DFT results

| Formula | Symmetry | Case | Functional | Remark | Result |
|---|---|---|---|---|---|
| CoSi2 | Fm-3m, No. 225 | freestanding (100) thin film (t = 0.71 nm), 5-atomic-layer slab, Si termination on both surfaces, ordered O overlayer adsorbed on the upper one at a coverage of 7.1 atoms/nm², 300 K, current ∥ [011] | RPBE on rescaled r2SCAN geometries | not checked against measurements | ballistic conductance per unit width at E − EF = -0.2 eV 6.04 G₀/nm; ballistic conductance per unit width at E − EF = -0.1 eV 6.63 G₀/nm; ballistic conductance per unit width at E − EF = +0.1 eV 5.71 G₀/nm; ballistic conductance per unit width at E − EF = +0.2 eV 6.05 G₀/nm |
| the gas-phase ion-pair formation e⁻ + GaMe2Br → GaMe2⁺ + Br⁻ + e⁻ | - | - | r2SCAN-D4//ωB97X-D3(BJ) | not checked against measurements | thermochemical threshold at 0 K 6.81 eV |
| gaseous CuCp(PMe3) | - | name: (cyclopentadienyl)(trimethylphosphine)copper | r2SCAN-D4//ωB97X-D3(BJ) | not checked against measurements | vertical ionization energy 6.84 eV; adiabatic ionization potential 6.67 eV |
| bare Mo(110) slab | - | reaction MoOCl4 → MoOCl3* + Cl* at a full inhibitor layer of acetylacetone (enol) (bound by Hacac → C5H7O2* + ½ H2; 3.3 per nm²), 1.54 nm² surface unit cell | r2SCAN+rVV10 | not checked against measurements; an unconfirmed saddle; the adsorbed precursor is ionized, so this holds only at about one per cell | reaction barrier from the adsorbed state 1.08 eV |
| polar dissociation of an isolated InCl2(NH3) molecule to InCl(NH3)⁺ and Cl⁻ by electron impact | - | - | CCSD(T)//ωB97X-D3(BJ) | not checked against measurements | thermochemical threshold at 0 K 6.92 eV |
| the reaction CH3CH2CO* + O* → CH3CHCO* + OH* on Co(0001) | - | - | optB88-vdW//rev-vdW-DF2 | not checked against measurements | ΔrE for separately adsorbed species 0.43 eV |
| the reaction HCOOH* → CHOH* + O* on Ru(0001) precovered with 1.9 (EtCp) per nm² | - | 1.59 nm² cell | harmonic transition-state theory on rev-vdW-DF2 | this method missed its lab check on clean surfaces' barriers; any barrier to entering the layer is left out | log10 of the unblocked reaction probability per gas-surface encounter at 300 °C (no blocking by the layer) -4.3 |
| SrCu2Si2 | I4/mmm, No. 139 | - | r²SCAN | not checked against measurements | Sharvin conductance per unit area through the (001) plane 0.665 ×10¹⁵ S/m²; Sharvin conductance per unit area through the (100) plane 0.568 ×10¹⁵ S/m²; Sharvin conductance per unit area through the (110) plane 0.552 ×10¹⁵ S/m²; Sharvin conductance per unit area through the (101) plane 0.587 ×10¹⁵ S/m²; Sharvin conductance per unit area through the (111) plane 0.563 ×10¹⁵ S/m²; ballistic conductance per area, mean over all planes 0.600 ×10¹⁵ S/m² |
| YF3(010) | - | reaction Y* + F* + CH3OH(g) → Y(OCH3)* + HF(g) at a top Y atom (originally bonded to 8 F), 1.66 nm² cell | rev-vdW-DF2//r2SCAN+rVV10 | not checked against measurements | ΔE_rxn for the ligand-uptake step 0.50 eV |
| one Mn atom on free-standing graphene with a six-atom hole (one ring) | - | where it lands, in a periodic sheet of 66 atoms | r2SCAN+rVV10 | - | φ on the metal-atom side 4.53 eV |
| amorphous In-Ga-Zn oxide (In:Ga:Zn = 1:3:2) | - | In atom (neighbours O at 2.04, 2.11, 2.11, 2.18 and 2.20 Å; nearest metal Zn at 2.97 Å; 4.32 Å from the defect) at an O vacancy (charge +1; the missing O was bonded to 1 In, 1 Ga and 2 Zn; nearest metals Ga at 1.6 Å, Zn at 1.9 Å, Zn at 2.3 Å, In at 2.7 Å and Ga at 3.5 Å) | r²SCAN | not checked against measurements; a learned potential made the glass; this method's Ga and In couplings were 30 to 70% too small in two measured radicals; the isotropic part lacks core polarization; this form is never the stable one in HSE06 | isotropic part of the ¹¹⁵In hyperfine tensor 66.1 MHz; ¹¹⁵In A-tensor principal value (smallest by absolute value) 62.7 MHz; intermediate-magnitude principal value of the ¹¹⁵In hyperfine tensor 63.7 MHz; ¹¹⁵In hyperfine interaction along the principal axis of strongest coupling 72.0 MHz |
| Cu2O | Pn-3m, No. 224 | Ti_i, each chemical potential set to the energy per atom of the pure element | rev-vdW-DF2 with HSE06 band edges | a lower state may be missing; not checked against measurements | midgap formation energy 0.43 eV; lowest-formation-energy charge state at midgap 2 e |
| C | Fd-3m | Sc on C's site, charge -1, no free-carrier scattering | r2SCAN + T-matrix and Boltzmann transport | this method missed its lab check on dopants that give free carriers; may not be converged in the phonon mesh; rough, as it's largely extrapolated to long waves | phonon thermal conductivity at 300 K and a defect density of 1 × 10²¹ cm⁻³ 114 W/(m·K) |
| clean (110) surface of NiAl | - | N atom (bonded to 2 Ni and 3 Al of the surface) of reacted NF3 (split into N (on Al and Ni) and 3 × F (on Al)), 1.08 nm⁻² coverage | r2SCAN on r2SCAN+rVV10 geometries | other products may be lower | ground-state partial charge on N from Bader analysis -1.94 e; final-state Bader charge of N, including the core-hole charge -1.58 e; change in adsorbate Bader electron population from the ground state to the core-hole state (overestimates electron transfer) 0.64 |
| Ag | - | B_i diffusion, path: the lowest for long-range travel | RPBE | a doubtful electronic state; the same calculation in PBEsol missed its lab check | lowest principal value of the elastic dipole difference, saddle point minus orientation-averaged ground state (positive = expansive) -2.4 eV; middle eigenvalue of ΔP = P_saddle − ⟨P_ground state⟩, with ⟨ ⟩ the average over orientations (positive for lattice expansion) -1.4 eV; max. principal value of the migration dipole tensor, transition state minus orientational average of the ground state (> 0 for expansion) 9.8 eV |
| wurtzite-type AlN with antimony substituted on 33.3% of the cation sites | - | zero stress, one Al32Sb16N48 special quasirandom structure (SQS), single-domain | PBEsol | the same calculation in r2SCAN+rVV10 missed its lab check; the gap is narrow, which makes responses unsure | piezoelectric charge coefficient (d31) -0.4 pm/V; piezoelectric charge coefficient (d15) 1.1 pm/V |
| amorphous SiO2 with 4.1 OH per nm² | - | reaction [C2H3O2]* + HfCp(NMe2)3 → NMe2* + [C2H3O2]Hf(C5H5)(NMe2)2 (HfCp(NMe2)3 = (cyclopentadienyl)tris(dimethylamido)hafnium) at a full inhibitor layer of acetic acid (bound by AcOH + OH* → C2H3O2* + H2O; 3.4 per nm²), 1.45 nm² cell, gas at 10 Pa | transition-state theory on rev-vdW-DF2//r2SCAN+rVV10 | not checked against measurements; an unconfirmed saddle; one patch of a glass that a learned potential made; the slab has a lower form; with estimated vibrations | log10 k_fwd (k_fwd in s⁻¹, adsorbed reactant) at 250 °C -0.9 |
| amorphous Ta2O5 with 4.7 OH per nm² | - | reaction O-H* + Ru(EtCp)2 → O-Ru(EtCp)* + EtCpH (Ru(EtCp)2 = bis(ethylcyclopentadienyl)ruthenium) at a full inhibitor layer of butylphosphonic acid (bound by BuPO3H2 + OH* → PC4H10O3* + H2O; 4.7 per nm²), less one molecule per cell,, 1.27 nm² cell | ωB97M-V//r2SCAN+rVV10 | not checked against measurements; one patch of a glass that a learned potential made; the reference layer relaxed to a lower form; the separated products may be too high; the slab has a lower form | ΔEr for non-interacting reactants going to non-interacting products 1.77 eV |
| adsorbed Zn(C2H5)F on Ir(111) | - | - | rev-vdW-DF2 | some starts fell apart, so it may be short-lived | change in zero-point energy upon adsorption -0.02 eV; net charge of the adsorbed species by Bader analysis -0.08 e; ΔΦ_ads at an area of 1.03 nm² per adsorbate -0.28 eV; harmonic ν_max of the adsorbate 3006 cm^-1 |
| clean bixbyite In2O3(111) | - | reaction InCl3* + CH3CN(g) → InCl3(CH3CN)* at a top In atom (originally bonded to 5 O), surface unit cell of 1.78 nm² | RPBE//r2SCAN+rVV10 | not checked against measurements; a state may be metastable; the last uptake includes an O atom's return to its site | ΔE_rxn for the ligand-uptake step -0.65 eV |
| the aqueous cleavage of the Si-C bond of SiF3-CH3 (a cluster model of a low-k organosilicate) by water | - | 4 further explicit waters, in pure water, associative path | ωB97M-V/C-PCM//B3LYP-D4 | this method missed its lab check | ΔG of the product complex vs. separated reactants (25 °C) -46.7 kJ/mol |
| gas-phase reaction YCp2(tBu) → YCp2 + tBu | - | - | a collision-limit estimate on CCSD(T)//PBE0-D3(BJ) | not checked against measurements; the program warned about an electronic state | log10(k∞,max/s⁻¹) at 200 °C -6.9; log10(k∞,max/s⁻¹) at 300 °C -2.1; log10(k∞,max/s⁻¹) at 400 °C 1.2 |
| surface-bound HI on aluminum-terminated θ-CuAl2(001) | - | - | detailed balance with unit sticking on rev-vdW-DF2 | this method missed its lab check on binding energies; some starts fell apart, so it may be short-lived | log10 k_des (s⁻¹) at 200 °C 11.4; log10 k_des (s⁻¹) at 300 °C 11.9; log10 k_des (s⁻¹) at 400 °C 12.2 |
| single Ru adatom on one layer of pseudomorphic Al on Cu(111) | - | - | r2SCAN+rVV10 | the adatom is metastable, as it's lower once it enters or rearranges the surface; the adatom is partly embedded, or the surface buckles under it; the added element's arrangement is assumed | ΔEex (exchange with a surface atom) -1.985 eV |